| compound | space group | case | functional | valence band maximum below the vacuum level [eV] |
|---|---|---|---|---|
| Zn3STe2 | Imm2 | (100) surface, 12.4 Å film | DFT-HSE06 | 6.0 |
| Cs2HOCl | P21/m | (010) surface, 9.3 Å film | DFT-r2SCAN | 4.8 |